First-principles data

Q: What does PBEsol ΔSCF on r²SCAN geometries give for the vacancy-H pair (V_P–H_i) in zinc-blende indium phosphide [F-43m] (charge +2, atom: P with 4 In at 2.51 to 2.60 Å, 4.2 Å from the defect) (remark: such values missed their lab check, which had only other elements; one k-point can split like atoms by about 0.3 eV)?
A: The core-level P 2p binding-energy shift (relative to the perfect crystal) is 0.58 eV.

Q: What does HSE06 ΔSCF on r²SCAN geometries give for the C-P pair (C_N–P_Si) in beta-silicon nitride (charge 0, on the N site with 3 Si at 1.73 to 1.74 Å, atom: P with 1 C at 1.66 Å and 3 N at 1.69 Å, part of the defect) (remark: such values missed their lab check, which had only other elements)?
A: The core-level P 2p binding-energy shift (relative to P on Si's site at charge +1) is -1.62 eV.

Q: What does r²SCAN ΔSCF give for the P-N pair (P_C–N_i) in 4H-silicon carbide (4H polytype, charge 0, on the C site with 4 Si at 1.88 to 1.90 Å, atom: P with 4 Si at 2.13 to 2.16 Å, part of the defect) (remark: such values missed their lab check, which had only other elements)?
A: The core-level P 2p binding-energy shift (relative to P on Si's site at charge +1) is -3.55 eV, the initial-state part of the P 2p shift (relative to P on Si's site at charge +1) is -3.48 eV and the final-state (screening) part of the P 2p shift (relative to P on Si's site at charge +1) is -0.07 eV.